First-principles data

r²SCAN+rVV10 predicts that the reaction Si(SiH3)4(g) → Si(SiH3)3* + SiH3* (dissociative adsorption) at two bonded surface atoms (bare Si and bare Si) on otherwise H-passivated Si(110) surface (simulation cell of area 1.25 nm²) (remark: its k-points omit Γ, so the gap may be too wide) has an energy of the slab's highest occupied state with respect to vacuum prior to reaction of -5.14 eV and a lowest unoccupied energy level of the starting slab with respect to vacuum of -4.16 eV.
r²SCAN+rVV10 predicts that the reaction O-Ta(NMe2)4* + N2H4 → O-Ta(NMe2)3(NHNH2)* + HNMe2 (co-reactant's ligand exchange; following O-H* + Ta(NMe2)5 → O-Ta(NMe2)4* + HNMe2; the grafted Ta is bonded to one O of the surface) on α-cristobalite SiO$_2$(101) with a single-silanol density of 4.9 nm⁻² (simulation cell of area 1.63 nm²) has an energy of the slab's highest occupied state with respect to vacuum prior to reaction of -5.08 eV, a lowest unoccupied energy level of the starting slab with respect to vacuum of -1.26 eV, a post-reaction HOMO level of the slab relative to E$_{vac}$ (any gaseous by-product removed) of -5.21 eV and a slab LUMO energy relative to vacuum after the reaction step (any gaseous product removed) of -1.34 eV.
r²SCAN+rVV10 predicts that the etch step (*Ge)GeHF2 + HF(g) → *GeH + GeHF3(g) (HF breaking the last Ge-Ge back bond) on H/Ge(111) at a coverage of one H on every top-layer Ge atom (in-plane cell area of 1.25 nm²) (remark: its k-points omit Γ, so the gap may be too wide) has an energy of the highest occupied state of the initial slab, referenced to vacuum of -5.08 eV, a pre-reaction lowest unoccupied energy level of the slab with respect to vacuum of -3.60 eV and an E$_{HOMO}$ of the reacted slab (E$_{vac}$ = 0, any gas product removed) of -4.69 eV.